Q: What does CAM-B3LYP give for rhombohedral Fr3K2AgSbP (space group R3m) (remark: doubtful: it includes the strain energy of another functional's geometry)?
A: The energy of mixing from Fr3K2AgSb2 and Fr3K2AgP2 in the R-3m structure is 1.795 meV/atom.